compound & case & theory & remark & result \\
\hline
gas-phase reaction [ZnI2]2 → 2 ZnI2 & - & PBE0-D3(BJ) & not checked against measurements & ΔH$_{diss}$ at 298 K 84.3 kJ mol⁻¹; reaction entropy at 298 K and 1 bar 138 J/(mol K) \\
a shorted capacitor of wurtzite Al0.67Sc0.33N (0001) between Al(111) electrodes & 8 cation planes thick, ordered alloy with zigzag chains of the rarer cation, fcc Al strained to fit the film, abrupt single-domain model, with 1/3 N removed and 1/3 O added for each outermost cation at its top interface & LDA on r2SCAN+rVV10 geometries & not checked against measurements; an electrode reconstructed; a band edge may be pinned at the Fermi level; such voltages were far off in lab checks, mostly with the wrong sign & V$_{built}$-in (top-electrode minus bottom-electrode electron barrier, zero electric displacement) -0.34 V \\